{"formula": "Rb2TlAgBr6", "sg": "P21/c, No. 14", "xc": "r2SCAN+rVV10", "maximum eigenvalue of the hole effective-mass tensor [mₑ]": 1.19, "separation ΔE between the top valence band and the next lower band at the hole band edge [eV]": 0.04, "minimum interband spacing to the next-higher band over near-edge electron states [eV]": 1.25, "minimum VB1–VB2 splitting over states near the VBM [eV]": 0.00, "magnitude of the exchange splitting of the conduction band edge [eV]": 0.00, "depth of the highest opposite-spin valence state below the valence band maximum [eV]": 0.00}
{"formula": "BaSbS2F", "sg": "Pmn21, No. 31", "xc": "r2SCAN+rVV10", "total magnetic moment per atom [Bohr magnetons per atom]": 0.0}
{"formula": "Ca4Cu3In2P5", "sg": "P-6m2, No. 187", "case": "temperature: 300", "xc": "PET-MAD, anharmonic (SCPH), on a structure that the potential relaxed and DFT didn't", "MLIP-based SCPH lowest static phonon frequency of the superlattice at room temperature [cm-1]": 41, "SCPH static frequency of the lowest cell-doubling phonon at room temperature with an MLIP [cm-1]": 69, "lattice anharmonicity σ from SCPH calculations at room temperature with a machine-learned force field": 0.21, "vibrational free energy at room temperature from SCPH with a machine-learned potential [meV per atom]": -12.2, "lowest temperature of dynamical stability from SCPH with an MLIP [K]": 0.0}
{"formula": "RbTlIn3Br5", "sg": "P1, No. 1", "xc": "r2SCAN+rVV10", "cell volume per atom [Å³/atom]": 32}
{"formula": "Zr2S", "sg": "P-3m1", "xc": "r2SCAN+rVV10", "bandwidth of hyperbolic dispersion [eV]": 0.00, "C*": 4, "CIE 1976 lightness (L*)": 76, "CIELAB red–green component": -4, "CIELAB b*": 1, "minimum principal-axis plasma energy ħω_p,min [eV]": 2.61}
{"formula": "KAuTe", "sg": "Cmcm, No. 63", "xc": "HSE06", "calculated E_gap [eV]": 2.5}
{"formula": "Rb2SrCl4", "sg": "I4/mmm, No. 139", "xc": "r2SCAN+D3", "formation energy from the elements [eV per atom]": -2.5}
{"formula": "SrNiGe3", "sg": "I4mm, No. 107", "xc": "r2SCAN", "crystal density [g/cm^3]": 6.37, "formation energy ΔEcp relative to the most competing phases [meV per atom]": -14, "cohesive energy Ec [eV per atom]": 4.08, "density of states at the Fermi level [per eV per atom]": 0.34}
{"formula": "RbYH4", "sg": "R-3m, No. 166", "xc": "r2SCAN", "crystal density [g/cm^3]": 2.94, "formation energy ΔEcp relative to the most competing phases [meV per atom]": 120, "cohesive energy Ec [eV per atom]": 2.81}
{"formula": "strontium chlorite (Sr(ClO2)2)", "sg": "Ccce, No. 68", "xc": "r2SCAN+rVV10", "total (electronic + ionic) dielectric constant": 5}
{"formula": "Pa2CN", "sg": "P4/mmm", "xc": "r2SCAN", "total magnetic moment per atom [Bohr magnetons per atom]": 0.0}
{"formula": "CaAuSb", "sg": "P63mc, No. 186", "xc": "r2SCAN", "bandwidth of hyperbolic dispersion [eV]": 0.00, "C*": 5, "CIE 1976 lightness (L*)": 80, "CIELAB red–green component": -5, "CIELAB b*": 2, "α_sol (flat surface) [%]": 52}
{"formula": "PbSnSeS", "sg": "P4mm", "xc": "rev-vdW-DF2", "crystal density [g/cm^3]": 6.62, "formation energy ΔEcp relative to the most competing phases [meV per atom]": 24, "density of states at the Fermi level [per eV per atom]": 0.02}
{"formula": "SrTi2SnO6", "sg": "R3m, No. 160", "xc": "HSE06", "calculated smallest direct band-gap energy Eg,dir [eV]": 2.75}
{"formula": "Cs2Se3", "sg": "Cmc21", "xc": "G0W0@r2SCAN, before the exciton", "calculated G0W0 band gap without excitonic effects [eV]": 2.28}
{"formula": "ZrTi2Ga4", "sg": "I4/mmm, No. 139", "xc": "r2SCAN with the coupling to phonons", "electronic heat capacity coefficient γel (r2SCAN functional) [mJ/(mol K²)]": 14.26}